Simulation summary

PET-MAD-S 1.6 (machine-learned potential) predicts that AlHf2Si2 (Immm, no. 71) (biaxially strained by -0.8% in the (010) plane) has a lowest zone-centre optic mode frequency (negative when imaginary) of 90.38 1/cm. rVV10 predicts that PtSe2Te2Zr (P3m1, no. 156) has a lowest zone-centre optic mode frequency (negative when imaginary) of 27.26 1/cm. DFT-LDA gives SiH3Br (Pmn21) a lowest zone-centre optic mode frequency (negative when imaginary) of 47.59 1/cm. r²SCAN predicts that Ca2O7V2 (P-1, no. 2) has a lowest zone-centre optic mode frequency (negative when imaginary) of 63.00 1/cm, an average high-frequency dielectric constant of 3.776 and an orientationally averaged refractive index in the long-wavelength limit of 1.943. GGA-PBEsol predicts that O2Si (I4_1/amd, no. 141) (cell parameters taken from GeO2) (remark: doubtful: two programs disagree under PBEsol) has a lowest zone-centre optic mode frequency (negative when imaginary) of 200.6 1/cm. r²SCAN gives CdCu4Zr (F-43m, no. 216) a lowest zone-centre optic mode frequency (negative when imaginary) of 116.6 1/cm. GGA-PBEsol gives CoIr3Sb4Te4 (R3) (+2.4% biaxial strain in the (0001) plane) a lowest zone-centre optic mode frequency (negative when imaginary) of 86.88 1/cm. r²SCAN predicts that BFe (Cmcm, no. 63) (applied [100]–[001] shear of +6.75%) has a lowest zone-centre optic mode frequency (negative when imaginary) of 216.6 1/cm. MACE-MPA-0 (machine-learned potential) gives Sr2AgAuO4 (C2/m) a lowest zone-centre optic mode frequency (negative when imaginary) of 63.15 1/cm. HSE predicts that NSc2 (P6_3mc, no. 186) (biaxially strained by +1.2% in the (11-20) plane) has a lowest zone-centre optic mode frequency (negative when imaginary) of 59.41 1/cm. BEEF-vdW gives Au2BaP4 (I4/mmm, no. 139) a lowest zone-centre optic mode frequency (negative when imaginary) of 11.46 1/cm. r²SCAN gives InAl4SbAs4 (Imm2) (at 6 GPa) a lowest zone-centre optic mode frequency (negative when imaginary) of 38.80 1/cm.